crystal & space group & case & method & density of states within about 0.2 eV of the Fermi level [states/eV per atom] & spin polarisation near the Fermi level [%] & largest spin moment on one atom [μB] \\
\hline
RhNiCu2 & I-4m2 & (100) surface, 5.5 Å film & LDA & 1.514 & -29.37 & 0.439 \\